| compound | symmetry | method | volume [Å³/atom] |
|---|---|---|---|
| Zr2Si2SeS | P4mm | PBEsol | 17 |